Simulation summary

formula & space group & case & theory & result \\
\hline
tetragonal TlPd$_5$As & P4/mmm & same cell size and shape as CdPd$_5$As & DFT-LDA & density of states within about 0.2 eV of the Fermi level 0.152 states/eV per atom \\
tetragonal Al$_4$NPAs$_2$ & P$\bar{4}$2m & (001) in-plane biaxial strain of +2%, no out-of-plane cell relaxation & DFT-LDA & density of states within about 0.2 eV of the Fermi level 0.039 states/eV per atom \\
SrAg4In & F-43m & - & DFT (PBEsol) & density of states within about 0.2 eV of the Fermi level 0.463 states/eV per atom; shear modulus (Hill average) 27.10 GPa; Young's modulus (Hill average) 72.57 GPa; elastic constant C11 101.7 GPa; elastic constant C12 61.59 GPa; elastic constant C44 33.16 GPa \\
tetragonal Sr$_4$SnP & P4/mmm & - & MS1 & density of states within about 0.2 eV of the Fermi level 0.424 states/eV per atom \\
orthorhombic La$_2$ZrScGe$_2$ & Immm & - & r²SCAN+D3(BJ)-ATM & density of states within about 0.2 eV of the Fermi level 1.232 states/eV per atom \\
tetragonal AgCu$_2$SbTe$_4$ & I$\bar{4}$2m & - & DFT (PBEsol) & density of states within about 0.2 eV of the Fermi level 0.275 states/eV per atom; shear modulus (Hill average) 16.90 GPa; Young's modulus (Hill average) 45.91 GPa; elastic constant C11 68.03 GPa; elastic constant C12 48.16 GPa; elastic constant C13 46.18 GPa \\
tetragonal NbRhNi$_2$ & P4/mmm & - & r2SCAN meta-GGA & density of states within about 0.2 eV of the Fermi level 0.440 states/eV per atom; mean Fermi velocity 2.516 10⁵ m/s; Drude plasma energy (mean over directions) 2.943 eV; Drude plasma energy (in the basal plane) 2.952 eV; Drude plasma energy (along c) 2.926 eV; resistivity times mean free path, ρλ (mean over directions) 34.14 10⁻¹⁶ Ω m² \\
cubic WO$_2$ & Fm$\bar{3}$m & at 5 GPa & r2SCAN meta-GGA & density of states within about 0.2 eV of the Fermi level 1.503 states/eV per atom; mean Fermi velocity 1.973 10⁵ m/s \\